LaRuCoB2 (#119), (100) surface, 11.3 Å thick film by r2SCAN+rVV10 → surface energy 2.50 J/m²
Ru3Rh2CoAl6 (Immm), (001) surface, 12.5 Å film by N12 (remark: doubtful: it includes the strain energy of another functional's geometry) → surface energy 2.47 J/m²
IrAsTe (#29), (010) surface, 6.2 Å thick film by PBEsol → surface energy 0.96 J/m²
Cd2HgO3 (#166), (11-20) surface, 6.8 Å thick film by vdW-DF2 → surface energy 0.83 J/m²
Na2LiCoH6 (#164), (11-20) surface, 5.0 Å thick film by PBEsol → surface energy 0.38 J/m²
Th2N2S (#164), (11-20) surface, 12.0 Å thick film by HSE06 → surface energy 1.27 J/m²
BaPbHgO2Br2 (#8), (010) surface, 8.2 Å thick film by HISS+SOC (remark: doubtful: it includes the strain energy of another functional's geometry) → surface energy 0.29 J/m²
CaCdPH (P63mc), (11-20) surface, 6.3 Å film by r2SCAN+D3(BJ)-ATM (remark: doubtful: it includes the strain energy of another functional's geometry) → surface energy 0.88 J/m²